First-principles data

formula & symmetry & system & functional & remark & ideal strength under uniaxial strain (first maximum of the true stress) [GPa] & ε_eng at peak tensile stress [%] \\
\hline
Al3Nb & I4/mmm, No. 139 & D0₂₂ structure, uniaxial strain normal to (001), lateral dimensions fixed & RPBE & not checked against measurements; in r2SCAN an instability sets in before the peak & 27.8 & 24 \\